Simulation summary

amorphous SiO2 surface with an OH density of 4.1 nm⁻², reaction O-[C3H9Si]* + HfCp2Cl2 → O-Hf(C5H5)2Cl* + [C3H9Si]Cl (HfCp2Cl2 = dichlorobis(cyclopentadienyl)hafnium) at a full inhibitor layer of (dimethylamino)trimethylsilane (bound by SiMe3(NMe2) + H* → SiC3H9* + C2H7N; 2.8 per nm²), less one molecule per cell,, 1.45 nm² supercell; rev-vdW-DF2//r2SCAN+rVV10 (remark: not checked against measurements; a higher saddle may lie on the way; one patch of a glass that a learned potential made; the slab has a lower form); transition-state energy (relative to the separated reactants): 2.41 eV; activation barrier (from the adsorbed state): 3.17 eV